Simulation summary

## wurtzite AlN in P63mc, zinc on the aluminum site adjacent to lithium on the aluminum site, ground-state structure at each charge state q
r²SCAN results
remark: not checked against measurements
lowest eigenvalue of the elastic dipole tensor in charge state -1, with the Fermi level at the VBM (positive for lattice expansion): 1.1 eV
middle eigenvalue of the elastic dipole tensor, charge state -1, E_F at the valence band maximum (positive for lattice expansion): 13.0 eV
maximum principal elastic dipole, charge -1, E_F − E_VBM = 0 (positive for expansion): 16.3 eV

## hydroxylated (-111) face of monoclinic-phase HfO2 bearing 2.3 terminal and 2.3 bridging OH groups per square nanometer, O atom (bonded to S, and to Hf of the surface; one of 2 alike) of intact adsorbed SO2, θ = 0.76 nm⁻²
r²SCAN on r²SCAN+rVV10 geometries results
atoms-in-molecules (AIM) charge on O in the ground state: -1.31 e
QTAIM charge of O in the presence of the core hole, including the hole's charge: -0.75 e
extra electrons in the adsorbate's Bader volumes with the core hole relative to the ground state (overestimate of charge transfer): 0.30

## amorphous mixed oxide of indium, gallium and zinc in the atomic proportions 1:3:2, O atom (bonded to 1 In and 2 Ga at 1.83 to 2.17 Å), pristine, quenched model 6
r²SCAN with semicore states results
remark: such values missed their lab check; a learned potential made the glass
C_Q(¹⁷O): 4.55 MHz

## alpha-Al2O3 in R-3c, hafnium on the aluminum site adjacent to germanium on the aluminum site, charge +1, spin 1/2, about C3 symmetry, nucleus: Ge with 3 O at 1.83 Å, part of the defect and with the most spin
r²SCAN on HSE06 geometries results
remark: this charge is never the stable one
⁷³Ge NQCC (eQV_zz/h): 15.9 MHz
atomic spin population (Voronoi partitioning): 0.398 electrons

## aqueous oxidation of the Si-Ge bond of Si(OH)-Ge at a corner of a ten-atom cage cut from silicon and capped with H, as on a (111) face, with Si elsewhere (a cluster model of SiGe) by H2O2, stepwise oxidation mechanism, 3 additional explicit waters, etchant concentration 1 mol/L
ωB97M-V/C-PCM//B3LYP-D4 results
remark: this method missed its lab check; the change with temperature is unreliable; ωB97M-V's barriers for Ge and SiGe are far above those from measured etch rates
per-bond log10 TST rate (rate in s⁻¹) for 1 M etchant at T = 80 °C: -2.0

## As2Se3 glass, one H2O molecule, site of lowest insertion energy in one supercell, nearest atom of the unperturbed glass 1.5 Å from its center, tightest contact H–Se 2.37 Å
PBE0-D3(BJ) on r²SCAN+rVV10 geometries results
remark: not checked against measurements; a learned potential made the glass
solution energy E_sol (gas-phase reference, negative = bound): -0.55 eV

## amorphous oxide of In and Ga in the atomic ratio 1:1, O atom (bonded to 1 In and 2 Ga; 2.68 Å from the defect) at an O vacancy holding one H (charge -1; as H on metal; the missing O was bonded to 1 In and 3 Ga; nearest metals In at 1.5 Å, Ga at 1.7 Å, Ga at 2.1 Å, Ga at 2.7 Å and Ga at 3.0 Å)
LAK on r²SCAN geometries results
remark: such values missed their lab check; a learned potential made the glass; metals trap two of the electrons, and in HSE06 such forms are almost never as stable as charge +1; includes a lasting rearrangement of the glass
C_Q(¹⁷O): 4.62 MHz

## Re in P63/mmc, oxygen interstitial migration, top of the minimum-energy path for diffusion along [001], 3 Re in the first coordination shell of O
r²SCAN results
remark: rough, from a coarse k-mesh
V_rel: 9.8 Å3

## gaseous Fe(C2Me2)(CO)4, name: (2-butyne)tetracarbonyliron
PBE0-D3(BJ)//ωB97X-D3(BJ) results
remark: not checked against measurements
vertical detachment energy of the anion (weakly bound fragments): 2.88 eV

## reaction of [Hf(C6H4O2)(OH)2(H2O)2] with C6H6O2 in water to give [Hf(C6H4O2)2(H2O)3] and H2O, ligand, in any protonation state: catecholate
r²SCAN-D4/SMD//B3LYP-D4 with no outer waters results
remark: not checked against measurements, and ωB97M-V/SMD's mean absolute error on binding constants is 9.3 log units
common logarithm of the reaction equilibrium constant at 25 °C: 3.1

## F replacing one Se atom in isolated 1L puckered GeSe
HSE results
remark: the same atoms are lower as another defect; such values missed their lab check
trap level E_t − E_v (0/-): 0.88 eV
trap depth E_c − E_t (0/-): 1.03 eV
vacuum-aligned ε(0/-1): -4.23 eV

## B1 MgO, nitrogen on the oxygen site adjacent to lithium on the magnesium site, ground-state structure at each charge state q
HSE results
remark: not checked against measurements
trap level E_t − E_v (3+/0): 1.25 eV

## amorphous mixed oxide of indium, gallium and zinc in the atomic proportions 2:1:1, O atom (bonded to 2 In and 1 Zn; 3.46 Å from the defect) at an O vacancy with one H 2.1 Å away (charge -1; as H on metal; the missing O was bonded to 2 In and 1 Ga; the metals nearest to the vacant site are Ga at 1.5 Å, In at 1.7 Å, In at 2.3 Å, Ga at 3.8 Å and In at 3.9 Å)
r²SCAN results
remark: such values missed their lab check; a learned potential made the glass; metals trap two of the electrons, and in HSE06 such forms are almost never as stable as charge +1; the sign means little, as η is near 1
C_Q(¹⁷O): -3.86 MHz
asymmetry η_Q of the quadrupole coupling tensor: 0.92

## β-phase Si3N4 (0001) surface with areal densities of 6.0 NH2/nm² and 6.0 NH/nm², band of the Si-N stretch of NH bonded to Hf and Si (mixed with the rock of NH2 bonded to Si; one mode per cell) at the reacting site after the step N-H* + HfCp(NMe2)3 → N-Hf(C5H5)(NMe2)2* + HNMe2, lateral cell size 1.5 nm²
rev-vdW-DF2 results
remark: not checked against measurements; the product may have lower forms
per-cell infrared absorption intensity for light polarized normal to the surface: 25 km/mol

## amorphous oxide of In and Zn in the atomic ratio 1:2, O atom (bonded to 2 In and 2 Zn; 2.79 Å from the defect) at an O vacancy with one H 2.6 Å away (charge -1; as H on metal; the missing O was bonded to 2 In and 1 Zn; the metals nearest to the vacant site are Zn at 1.7 Å, In at 1.7 Å, In at 1.9 Å, In at 3.2 Å and Zn at 3.7 Å)
r²SCAN results
remark: not checked against measurements; a learned potential made the glass; metals trap two of the electrons, and in HSE06 such forms are almost never as stable as charge +1; without the cell's charged background, about 0.2 eV higher per unit of positive charge; with the core hole its sign may differ
initial-state O 1s core-level shift (CLS) from the mean O binding energy in the defect-free film: 0.24 eV
O 1s binding energy shift in the initial-state approximation, relative to the same atom without the defect: 0.06 eV

## amorphous SiO2 with 4.1 OH per nm², band of the O-H stretch of hydrogen-bonded OH bonded to Si (the 2nd highest in wavenumber of 3 such; one mode per cell) at the reacting site after the step O-H* + SiMe3(OEt) → O-SiMe2(OEt)* + CH4, 1.5 nm² cell
r²SCAN+rVV10 results
remark: one small patch, and a learned potential made the glass; the product may have lower forms
mean internuclear distance r of the bonds taking part in the stretch: 0.981 angstrom
interatomic force constant along the bond axis, from the Cartesian Hessian: 39.8 eV/Å²
H-bond length d(H···O): 1.67 angstrom

## InGaZnO4 in the amorphous phase, hydroxyl's O at interstitial H (charge +1)
LAK on r²SCAN geometries results
remark: such values missed their lab check; a learned potential made the glass; some sites aren't minima in HSE06; some sites include a lasting rearrangement of the glass
mean magnitude of the nuclear quadrupole coupling constant C_Q of ¹⁷O over the 4 sites bonded to 2 In: 6.67 MHz
mean absolute ¹⁷O NQCC (C_Q) for the 7 sites with a first coordination shell of 2 In and 1 Ga: 5.66 MHz
mean absolute ¹⁷O NQCC (C_Q) for the 9 sites with a first coordination shell of 1 In and 1 Ga: 5.72 MHz

## aqueous cleavage of the B-O bond of B(OH)F-OSi(OH)3 (a cluster model of borosilicate glass) by OH⁻ with N(CH3)4⁺, explicit solvation by 3 extra waters, 1 molar etchant in preassociated form, associative channel, distinct from the lowest channel identified
ωB97M-V/SMD//B3LYP-D4 results
remark: this method missed its lab check
ΔG‡(25 °C, largest rise from reactants or any earlier minimum): 68.8 kJ mol⁻¹

## the aqueous cleavage of the Al-O bond of AlCl2(H2O)-OAl(OH)2(H2O) (a cluster model of Al2O3) by HF, 3 further explicit waters, etchant at 1 mol/L, a path on which the metal first binds the new group
r²SCAN-D4/SMD//B3LYP-D4 results
remark: this method missed its lab check; the metal has fewer neighbors than in many solids, so may react far more easily than its film; the metal may hold too few waters; ωB97M-V's barriers on metals are below measured ones; forms with a further bridge, which can be much lower, were left out
ΔG‡(25 °C, largest rise from reactants or any earlier minimum): 38.9 kJ mol⁻¹
per-bond log10 TST rate (rate in s⁻¹) for 1 M etchant at T = 25 °C: 6.0

## gas-phase oxidative-addition pathway from Mo(CH2CHCHCH2)2 + NH3 to MoH(CH2CHCHCH2)2(NH2)
ωB97M-V//ωB97X-D3(BJ) results
Eckart tunnelling factor κ for the highest singlet-path TS at 100 °C: 2.9
Eckart tunnelling factor κ for the highest singlet-path TS at 200 °C: 1.9
Eckart tunnelling factor κ for the highest singlet-path TS at 300 °C: 1.6
Eckart tunnelling factor κ for the highest singlet-path TS at 400 °C: 1.4

## amorphous In-Ga-Zn oxide (In:Ga:Zn = 3:1:2), H atom (neighbours In at 1.86 Å (which has 4 O), In at 2.02 Å (5 O); nearest O at 2.75 and 2.78 Å) at an O vacancy holding two H (charge 0; as two H on metals; the missing O was bonded to 2 In, 1 Ga and 1 Zn; nearest metals In at 2.0 Å, In at 2.2 Å, Ga at 2.3 Å, Zn at 2.8 Å and Ga at 3.3 Å)
r²SCAN results
remark: such values missed their lab check, which had only other elements; a learned potential made the glass; includes a lasting rearrangement of the glass
NQCC C_Q for ²H: 0.055 MHz
asymmetry η_Q of the quadrupole coupling tensor: 0.20

## amorphous oxide of In and Zn in the atomic ratio 5:1, O atom (bonded to 4 In; 2.45 Å from the defect) at interstitial H (charge -1; as H on metal; nearest metals Zn at 1.7 Å, In at 1.9 Å, In at 2.3 Å, In at 3.1 Å and In at 3.4 Å)
HSE06 on r²SCAN geometries results
remark: such values missed their lab check; a learned potential made the glass; usually not the lowest form at this charge
C_Q(¹⁷O): 2.58 MHz

## 4H-SiC (P63mc) with Cd on 2.78% of the Si sites (1.3×10²¹ cm⁻³), periodic array of neutral dopants, site beside 4 C (hexagonal), at the undoped r2SCAN lattice, site symmetry 3m, no spin-orbit coupling
LAK on r²SCAN geometries results
remark: not checked against measurements; another form is close in energy, and other methods may prefer it
calculated HOMO–LUMO gap of the doped supercell over the sampled k-points: 0.115 eV

## Ru(CO)2 on Al-terminated RuAl(100) with 16.7 O atoms per nm² preadsorbed, simulation cell of 1.07 nm² in the surface plane
optB88-vdW//rev-vdW-DF2 results
remark: the same calculation in rev-vdW-DF2 missed its lab check on clean surfaces; the surface itself rearranges; the layer rearranges into a lower form than its reference; the layer has a lower arrangement that the search missed
ΔE_f [Ru(s), CH4(g), H2O(g), H2(g) reference]: 3.29 eV

## interstitial O near the interfaces of ZrO2 over SiO2 on Si(001), 0.2 Å into the amorphous SiO2 from interface 3, the second interface of SiO2 with ZrO2, bonded to 1 O + 2 Zr at charge 0, bonded to 2 Zr at charge -2
HSE results
remark: one site in one model; the defect moves or rebonds away from this site; not converged with the cell's size; its depth differs with its charge; this method missed its lab check
disproportionation energy U_eff for 2 D^q → D^(q+1) + D^(q−1), q = -1: -1.10 eV

## NbB2 in P6/mmm, F trapped at a vacancy of Nb, F next to 1 B, host B displaced off the lattice sites
PBEsol on rescaled r²SCAN geometries results
remark: not checked against measurements; the real crystal is probably full of vacancies, unlike this ideal one
binding energy of interstitial fluorine to the vacancy excluding ZPE (positive for attraction): 3.61 eV
E_b(F–vacancy) for interstitial F (positive = bound, incl. r²SCAN ZPE): 3.61 eV

## 4H-SiC in P63mc, Cl on C's site next to Ti on Si's site, 4H polytype, charge -1, spin 1, on the quasi-cubic site of C and the quasi-cubic site of Si, about Cs symmetry, nucleus: C with 4 Si at 1.87 to 1.89 Å, 4.04 Å from the atom with the most spin, mean of 2 alike
PBEsol on HSE06 geometries results
¹³C isotropic hyperfine parameter a_iso: 11.7 MHz
anisotropic ¹³C HFC A_aniso (A∥ = A_iso + 2A_aniso): 0.45 MHz
atomic spin population (Voronoi partitioning): 0.013 electrons

## interstitial H near the a-La2O3/a-SiO2 interface, 3.1 Å into the amorphous La2O3 layer from interface #1, charge-+1 geometry bonded to 1 La + 1 O, charge--1 geometry bonded to 3 La, E_F at a-La2O3 VBM, against the H2 molecule
HISS results
remark: one site in one model; the H stays a proton, with its electrons on the stack's own atoms; not checked against measurements
E_form(q = 0): 0.98 eV

## H monomer on Au(100)
r²SCAN+rVV10 results
remark: not checked against measurements
adsorption energy relative to the free atom (negative = bound): -2.316 eV

## H-substituted RhAl(110) (one Al replaced in the terminating Al/Rh plane), H displaced to one side of the vacant site, energy includes forming the vacancy
RPBE on rescaled rev-vdW-DF2 geometries results
remark: the same calculation in rev-vdW-DF2 missed its lab check on pure metals
E_sub(H_Al), references ½ H2 gas and solid Al: 2.33 eV
E_seg (vs. equivalent site 4.3 Å deep, negative when this site is preferred): -0.47 eV

## zinc-blende ZnS in F-43m, Na on Zn's site next to a vacancy of S, in its lowest form at each charge
r²SCAN results
remark: not checked against measurements
lowest eigenvalue of the elastic dipole tensor in charge state +1, with the Fermi level at the VBM (positive for lattice expansion): 7.2 eV
middle eigenvalue of the elastic dipole tensor, charge state +1, E_F at the valence band maximum (positive for lattice expansion): 9.6 eV
maximum principal elastic dipole, charge +1, E_F − E_VBM = 0 (positive for expansion): 9.6 eV

## tetragonal rutile SnO2, interstitial nickel, defect conc. 1E20/cm3, q = +2, 2 unpaired e⁻, excl. free-carrier scattering
HSE06 (partly with r²SCAN force constants) + T-matrix and Boltzmann transport results
remark: the same calculation in r2SCAN missed its lab check on dopants that give free carriers; the defect's scattering is probably a little low; leaves out scattering by the defect's spin or reorientation
mean phonon-defect scattering rate at 1.5 THz (force-constant perturbation only): 1.8 ns⁻¹
mean phonon-defect scattering rate at 2 THz (force-constant perturbation only): 7.3 ns⁻¹
mean phonon-defect scattering rate at 3 THz (force-constant perturbation only): 49 ns⁻¹
mean phonon-defect scattering rate at 4 THz (force-constant perturbation only): 68 ns⁻¹
mean phonon-defect scattering rate at 6 THz (force-constant perturbation only): 100 ns⁻¹
mean phonon-defect scattering rate at 8 THz (force-constant perturbation only): 120 ns⁻¹